Computed values

## (100) Ti6RhNi5 surface in C2/m, slab thickness = 12.7 Å
r2SCAN results
vacuum work function: 4.04 eV

## SiS, neutral sulfur-on-silicon antisite defect in a sheet, supercell of 48 atoms
LDA results
remark: doubtful
vacuum work function: 5.57 eV

## (100) Pt8In surface in I4/mmm, slab thickness = 4.2 Å
r2SCAN results
vacuum work function: 5.21 eV

## MgTiAuAg in F-43m, (110) surface, 11.4 Å film
HSE06 results
vacuum work function: 4.07 eV

## (110) Y2CuGa surface in Fm-3m, slab thickness = 4.9 Å
LDA results
remark: doubtful
vacuum work function: 3.65 eV

## (010) Zr3Ti2N5 surface in Immm, slab thickness = 4.4 Å
SOGGA results
vacuum work function: 2.64 eV

## (100) RuNiSi surface in Pnma, slab thickness = 8.2 Å
r2SCAN+rVV10 results
vacuum work function: 4.38 eV

## Y3Zn2Ga in P-3m1, (11-20) surface, 10.0 Å film
vdW-DF results
vacuum work function: 2.94 eV

## BiTeSe4 in P2/m, sheet, layer count 4
optB86b-vdW results
vacuum work function: 5.78 eV

## (110) AgZn2Ga surface in P4/mmm, slab thickness = 9.6 Å
r2SCAN results
remark: doubtful
vacuum work function: 4.26 eV

## (10-10) SrMgAg2Zn2 surface in P-3m1, slab thickness = 11.7 Å
r2SCAN results
vacuum work function: 3.93 eV

## (001) Ti2TaW2Mo4 surface in C2/m, slab thickness = 13.4 Å
r2SCAN+rVV10+SOC results
vacuum work function: 4.68 eV